Computed values

Formula, Space group, Functional, Crystal density [g/cm^3], Energy relative to the most stable decomposition products [meV/atom]
SrCu₂O₃ (strontium copper oxide), "Cmmm, orthorhombic", r²SCAN+U, 5.50, 10